Computed values

Task: estimate the M06-SX result for AgCNTe (Pnnm).
Answer: calculated energy gap 2.94 eV

Task: estimate the PBEsol result for the (001) surface of InGa2AlO6 (C2/c) (10.4 Å film).
Answer: EA 5.17 eV

Task: estimate the WC result for Ba3Ga2Ge2 (Immm).
Answer: density of states within about 0.2 eV of the Fermi energy 0.364 states/eV per atom

Q: What does HSE06 give for silver tetrabromomercurate (I-42m)?
A: The calculated largest energy gap near the Fermi level is 2.372 eV and the calculated electronic gap between occupied and empty levels is 2.372 eV.

Task: estimate the SevenNet-0+D3(BJ) (machine-learned potential) result for Cl_S (site 1 of 6) in Cd7HgS6Te2 (P3m1) (1 out of 18).
Answer: energy of substitution -0.31 eV

Q: What does LDA give for neutral V_Po (1-fold site) in polonium monosulfide (P1) (S-rich case, periodic cell with 24 atoms) (remark: doubtful: it includes the strain energy of another functional's geometry)?
A: The E_form is 1.07 eV.

Task: estimate the r²SCAN-L result for GeNiW (Pnma) (remark: doubtful: it includes the strain energy of another functional's geometry).
Answer: formation energy 0.03 eV atom⁻¹

Task: estimate the HSE06 result for the (001) face of Fe4MgSn6 (I-42m) (t_film = 9.5 Å) (remark: doubtful).
Answer: DOS spin polarization near EF -6.26 %